Calculated properties

formula  system  functional  remark  result
low-cristobalite SiO2 (101) facet terminated by single silanols at 4.9/nm²  C atom (in a molecule with no bond to the surface; bonded to H, 2 C and Mo; one of 12 alike) of intact adsorbed Mo(C6H6)2, surface coverage 0.61 nm⁻²  PBEsol ΔSCF on r2SCAN+rVV10 geometries  its lab check passed, but had no case like this  core-level C 1s binding energy (from the vacuum level of the adsorbate-free surface, calibrated to one measured line) 290.14 eV
gas-phase ligand exchange Cu(acac)2 + Si2H6 → CuH(acac) + CH3C(O)CHC(CH3)OSiH2SiH3  acac: acetylacetonate  ωB97X-D3(BJ)  -  Cu-H distance (new bond in the first product) 1.50 Å; Cu-H Mayer bond order (new bond in the first product) 0.94; Hirshfeld charge on the Cu in the first product 0.52 e; Si-O distance (new bond in the second product) 1.70 Å; Si-O Mayer bond order (new bond in the second product) 1.09; Hirshfeld charge on the Si at the reaction site in the second product 0.28 e